Simulation summary

Compound, System, Functional, Remark, Result
reaction Ir(CH2CHCHCH2)(Cp)* → Ir(Cp)* + CH2CHCHCH2* on Ir(100), -, RPBE//rev-vdW-DF2, "the path may rise further; only an estimate, as no saddle converged; the reactant is unbound in this method, so this means little", activation energy from the adsorbed reactant 1.79 eV
elementary step CH3CHCH3* + * → CH3CCH3* + H* on NiAl(100) with Al termination, -, RPBE//rev-vdW-DF2, -, activation energy from the adsorbed reactant 1.34 eV
the reaction AlH* → Al* + H* on Al/Cu-terminated θ-CuAl2(101), -, r2SCAN+rVV10//rev-vdW-DF2, the same calculation in rev-vdW-DF2 missed its lab check, activation energy from the adsorbed reactant 0.32 eV
elementary step Co(CH3CH(CH3)NC(CH3)NC(CH3)CH3)(ads) → Co(ads) + CH3CH(CH3)NC(CH3)NC(CH3)CH3(ads) on the mixed Co/Si-terminated CoSi(100) surface, -, optB88-vdW//rev-vdW-DF2, "the same calculation in rev-vdW-DF2 missed its lab check; the path may rise further; only an estimate, as no saddle converged", activation energy from the adsorbed reactant 1.01 eV
(CH3)2NNH2* → N(CH3)2* + NH2* on CH2CHCH2-precovered Ru(0001) (2.9 CH2CHCH2/nm²), supercell area of 1.02 nm², r2SCAN+rVV10//rev-vdW-DF2, the same calculation in rev-vdW-DF2 missed its lab check on clean surfaces' barriers, "activation energy from the adsorbed reactant 0.49 eV; E_TS(covered) − E_TS(clean), both relative to the gas phase 0.80 eV"
elementary step HCHO* → HCO* + H* on CH2CHCH2-covered Mo(110) with 2.7 preadsorbed CH2CHCH2 per nm², supercell area of 1.12 nm², r2SCAN+rVV10//rev-vdW-DF2, the same calculation in rev-vdW-DF2 missed its lab check on clean surfaces' barriers, "activation energy from the adsorbed reactant 0.49 eV; reverse E_a relative to isolated adsorbed products 1.18 eV; E_TS(covered) − E_TS(clean), both relative to the gas phase 0.25 eV"
elementary step Si3H8* → SiH3SiH2* + SiH3* on the Si-terminated tetragonal MoSi2(112) slab bearing 4.0 N(CH3)2 species per nm², supercell area of 1.24 nm², RPBE//rev-vdW-DF2, "only an estimate, as no saddle converged; the reactant is unbound in this method, so this means little", activation energy from the adsorbed reactant 2.46 eV
O2* → 2 O* on the Si-terminated (112) surface of tetragonal WSi2 with 12.9 preadsorbed O atoms per nm², supercell area of 1.24 nm², rev-vdW-DF2, "this method missed its lab check on clean surfaces' barriers; the surface itself rearranges; the layer rearranges into a higher form than its reference, and a lower one may exist; it may split as it lands; may include a further rebuilding of the surface", activation energy from the adsorbed reactant 0.40 eV
NH(a) → H(a) + N(a) dissociation step on the Rh(100) facet, -, rev-vdW-DF2, this method missed its lab check, activation energy from the adsorbed reactant 1.38 eV
reaction TaCp(CO)4* → TaCp(CO)3* + CO* on N-terminated ε-TaN(10-11), -, rev-vdW-DF2, this method missed its lab check, activation energy from the adsorbed reactant 0.51 eV; apparent activation energy relative to the gas-phase reactant -3.25 eV
reaction AlH(CH3O)* → Al(CH3O)* + H* on Al-terminated D023-ZrAl3(110), -, RPBE//rev-vdW-DF2, -, activation energy from the adsorbed reactant 0.62 eV
"SiBr3N(CH3)2_ad → N(CH3)2_ad + SiBr3_ad on ZrSi2(021) (Si-term., c < a < b)", -, r2SCAN+rVV10//rev-vdW-DF2, "the same calculation in rev-vdW-DF2 missed its lab check; only an estimate, as no saddle converged", activation energy from the adsorbed reactant 1.44 eV; apparent activation energy relative to the gas-phase reactant 0.65 eV
reaction Ni(tmeda)Cl2* → Ni(CH3N(CH2)CH2CH2N(CH3)CH3)Cl2* + H* on Ni/Si-terminated NiSi(111) precovered with 2.6 N(CH3)2 per nm², "1.54 nm² cell, tmeda: tetramethylethylenediamine", r2SCAN+rVV10//rev-vdW-DF2, "the same calculation in rev-vdW-DF2 missed its lab check on clean surfaces' barriers; an adsorbed state may be short-lived; the barrier may be too low, as DFT didn't follow the whole path; may be bound too weakly, as this method favours another spin", activation energy from the adsorbed reactant 1.03 eV
"AlH3I* → AlH3* + I* on η2-CuAl(001) (Al/Cu-terminated, axis convention b < c < a)", -, optB88-vdW//rev-vdW-DF2, the same calculation in rev-vdW-DF2 missed its lab check, activation energy from the adsorbed reactant 0.47 eV
reaction Ti(N(CH3)2)2(HCl)N* → Ti(N(CH3)2)2N* + HCl* on N/Ti-terminated TiN(100), -, RPBE//rev-vdW-DF2, "only an estimate, as no saddle converged; a reactant or product has no intact minimum", activation energy from the adsorbed reactant 0.54 eV
bond scission of adsorbed CHCCHCHC that gives CCHCHC* and CH* on the Al-terminated (10-11) surface of Ni2Al3, -, r2SCAN+rVV10//rev-vdW-DF2, the same calculation in rev-vdW-DF2 missed its lab check, activation energy from the adsorbed reactant 1.24 eV
reaction TiCp2* → Ti(cyclo[CCHCHCHCH])(Cp)* + H* on Si-terminated C49-TiSi2(021) (axes a < c < b), -, optB88-vdW//rev-vdW-DF2, the same calculation in rev-vdW-DF2 missed its lab check; the surface itself rearranges, activation energy from the adsorbed reactant 0.30 eV
CCN* → CN* + C* on Pt(111), -, r2SCAN+rVV10//rev-vdW-DF2, the same calculation in rev-vdW-DF2 missed its lab check, activation energy from the adsorbed reactant 1.29 eV
the reaction OH* → H* + O* on Co/Si-terminated CoSi2(110), -, optB88-vdW//rev-vdW-DF2, the same calculation in rev-vdW-DF2 missed its lab check, activation energy from the adsorbed reactant 0.85 eV
the reaction Pt(CH3)3(Cp)* → Pt(CH3)3* + (Cp)* on Si-terminated PtSi(011) (axes b < a < c) precovered with 17.7 Pt per nm², 1.58 nm² cell, optB88-vdW//rev-vdW-DF2, "the same calculation in rev-vdW-DF2 missed its lab check on clean surfaces' barriers; an adsorbed state may be short-lived; the barrier may be far too high, as the path may not begin at the reactant's lowest pose; the surface itself rearranges", activation energy from the adsorbed reactant 0.46 eV
"SiH3CH3_ad → CH3_ad + SiH3_ad on Ni-precovered NiSi2(111) (Si-term., 15.6 Ni_ad/nm²)", supercell area of 1.15 nm², r2SCAN+rVV10//rev-vdW-DF2, the same calculation in rev-vdW-DF2 missed its lab check on clean surfaces' barriers, activation energy from the adsorbed reactant 0.76 eV; reverse E_a relative to isolated adsorbed products 0.62 eV; apparent activation energy relative to the gas-phase reactant -1.20 eV
Hf(NH3)I3(a) → Hf(NH2)I3(a) + H(a) on HfN(100)-Hf/N, -, RPBE//rev-vdW-DF2, "the barrier may be too low, as DFT didn't follow the whole path", activation energy from the adsorbed reactant 0.42 eV